At the DFT-PBEsol level, Ga-site Ge in Ba$_2$Pt$_3$Ga (Pmm2, #25) (1-in-4 replacement) shows a density of states within about 0.4 eV of the Fermi level of 0.508 states/eV per atom.